Calculated properties

| Crystal | System | Theory | Remark | Nuclear quadrupole coupling constant C_Q of ¹⁷O [MHz] |
|---|---|---|---|---|
| low-density a-InGaZnO4 (ρ = 5.24 g/cm³) | O atom (bonded to 1 In, 1 Ga and 2 Zn at 1.85 to 2.51 Å), pristine structure from quench run 6 | r2SCAN with semicore states | such values missed their lab check; a learned potential made the glass | 1.51 |